## Ta$_2$InSe$_4$ (No. 44)
r2SCAN+rVV10 results
enthalpy of formation: -0.83 eV per atom

## Cs2LiAlCl6 (Fm-3m)
BSE on r2SCAN results
linear dichroism at the Li 1s absorption edge: 0.000 Mb
E$_{CBM}$ − E$_{peak}$ for the first Li K-edge XANES peak (BSE): 1.1 eV